Simulation summary

Q: What does PET-MAD-S 1.6 (machine-learned potential) give for Ta4TiNb4 (space group Fmmm)?
A: The polycrystalline shear wave velocity is 1.252 km s⁻¹ and the elastic Debye temperature θD is 161.3 K.

Q: What does SevenNet-0+D3(BJ) (machine-learned potential) give for Zn₃Sr₃BaF₁₄ (space group P31m)?
A: The polycrystalline shear wave velocity is 2.381 km s⁻¹ and the elastic Debye temperature θD is 327.1 K.

Q: What does MACE-MPA-0 (machine-learned potential) give for ordered Co₃Si₀.₅Ge₁.₅ (space group Cm)?
A: The polycrystalline shear wave velocity is 2.838 km s⁻¹ and the elastic Debye temperature θD is 407.9 K.

Q: What does r2SCAN give for Ag₃Y₃Cd₄Mg₂ (space group Imm2)?
A: The polycrystalline shear wave velocity is 1.915 km s⁻¹ and the elastic Debye temperature θD is 229.6 K.